manganese chromite (No. 227) by HSE06 -> strongest infrared line in HSE06 464 cm⁻¹, strength of the strongest infrared line in HSE06 2813 km/mol per formula unit, strength per volume of all the infrared lines in HSE06 62.02 km/mol per Å³, share of the strongest infrared line in the strength of all, in HSE06 61 %, highest vibration at Γ, without the longitudinal shift, in HSE06 693 cm⁻¹
KCr(SO4)2 (C2/m) by HSE06 -> strongest infrared line in HSE06 1033 cm⁻¹, strength of the strongest infrared line in HSE06 2954 km/mol per formula unit, strength per volume of all the infrared lines in HSE06 55.52 km/mol per Å³, share of the strongest infrared line in the strength of all, in HSE06 32 %, highest vibration at Γ, without the longitudinal shift, in HSE06 1318 cm⁻¹
NaSbTe2 (No. 166) by HSE06 -> strongest infrared line in HSE06 52 cm⁻¹, strength of the strongest infrared line in HSE06 1823 km/mol per formula unit, strength per volume of all the infrared lines in HSE06 17.59 km/mol per Å³, share of the strongest infrared line in the strength of all, in HSE06 82 %, highest vibration at Γ, without the longitudinal shift, in HSE06 168 cm⁻¹
NiSi3P4 (No. 121) by HSE06 -> strongest infrared line in HSE06 517 cm⁻¹, strength of the strongest infrared line in HSE06 939 km/mol per formula unit, strength per volume of all the infrared lines in HSE06 17.68 km/mol per Å³, share of the strongest infrared line in the strength of all, in HSE06 39 %, highest vibration at Γ, without the longitudinal shift, in HSE06 524 cm⁻¹
Ruddlesden-Popper K3Ni2F7 by HSE06 -> strongest infrared line in HSE06 421 cm⁻¹, strength of the strongest infrared line in HSE06 696 km/mol per formula unit, strength per volume of all the infrared lines in HSE06 13.17 km/mol per Å³, share of the strongest infrared line in the strength of all, in HSE06 31 %, highest vibration at Γ, without the longitudinal shift, in HSE06 446 cm⁻¹
Ba2Cu3O5 (No. 65) by HSE06 -> strongest infrared line in HSE06 524 cm⁻¹, strength of the strongest infrared line in HSE06 1553 km/mol per formula unit, strength per volume of all the infrared lines in HSE06 39.82 km/mol per Å³, share of the strongest infrared line in the strength of all, in HSE06 26 %, highest vibration at Γ, without the longitudinal shift, in HSE06 593 cm⁻¹
alpha-copper(II) orthovanadate (No. 2) by HSE06 (remark: relaxed again to a b axis 7% longer than its try's) -> strongest infrared line in HSE06 711 cm⁻¹, strength of the strongest infrared line in HSE06 3186 km/mol per formula unit, strength per volume of all the infrared lines in HSE06 65.08 km/mol per Å³, share of the strongest infrared line in the strength of all, in HSE06 30 %, highest vibration at Γ, without the longitudinal shift, in HSE06 941 cm⁻¹
Cu2CoSiO5 (No. 12) by HSE06 (remark: with a line 88% as strong at 890 cm⁻¹) -> strongest infrared line in HSE06 934 cm⁻¹
SrNi4O8 (No. 166) by HSE06 -> strongest infrared line in HSE06 516 cm⁻¹, strength of the strongest infrared line in HSE06 3965 km/mol per formula unit, strength per volume of all the infrared lines in HSE06 53.42 km/mol per Å³, share of the strongest infrared line in the strength of all, in HSE06 45 %, highest vibration at Γ, without the longitudinal shift, in HSE06 678 cm⁻¹